Simulation summary

SevenNet-l3i5 (machine-learned potential) run on Co2WMnTi8 in C2/m finished: volume = 14.8 Å³/atom
HSE run on RhPd3La4 in P-1, -2% equibiaxial strain in (001) finished: density of states within about 0.4 eV of the Fermi level = 0.574 states/eV per atom, energy relative to the unstrained cell = 6.025 meV/atom, mean in-plane stress, positive in tension = -1.928 GPa
GGA-PBEsol run on V2ZrS in Cmcm finished: volume = 14.3 Å³/atom
vdW-DF-C09 run on ordered GeSe0.6Te0.4 in C2/m, under 1.5 GPa pressure finished: volume = 23.8 Å³/atom
LDA run on Cu2Se3 in Cmcm, +2.4% equibiaxial strain in (010) finished: density of states within about 0.2 eV of the Fermi level = 0.494 states/eV per atom
r²SCAN run on ordered SrTa0.5Nb0.5NO2 in P4cc, under 5 GPa pressure finished: volume = 12.9 Å³/atom
HSE run on Ba2AsH in P4/nmm finished: volume = 28.6 Å³/atom
ωB97X run on RhBa3C3N3 in P63/m, under 8 GPa pressure finished: computed band gap = 5.17 eV